First-principles data

r²SCAN run on tetragonal In2S3(110) finished: specific surface energy = 0.38 J/m²
r²SCAN run on Ta4Fe2Al(10-12) (No. 191) finished: specific surface energy = 2.75 J/m²
r²SCAN run on Zr2N(001) (No. 123) finished: specific surface energy = 1.79 J/m²
r2SCAN+rVV10 run on W2TeSe2S(11-20) (No. 156) finished: specific surface energy = 1.55 J/m²
r²SCAN run on Mn6Pd7Ge5(101) (No. 44) finished: specific surface energy = 1.17 J/m²
r²SCAN run on KBiO3 (Pn-3), (211) surface (remark: perhaps lowered by a distortion) finished: specific surface energy = 0.69 J/m²
GGA-PBEsol run on Sr(NO3)2(100) (No. 205) finished: specific surface energy = 0.22 J/m²
r²SCAN run on Cu16Cd8RuSi7Te8S24(111) (No. 8) (remark: may be polar) finished: specific surface energy = 0.44 J/m²
r²SCAN run on LiMg16Zn15Te31F(111) (No. 8) finished: specific surface energy = 0.34 J/m²
r²SCAN run on ScBO3(33-1) (No. 15) finished: specific surface energy = 0.94 J/m²
r2SCAN+rVV10 run on Ba2MgHgP2F2(102) (No. 115) finished: specific surface energy = 0.66 J/m²
r²SCAN run on Cu7Ta2Nb3VO18(11-3) (No. 12) finished: specific surface energy = 0.72 J/m²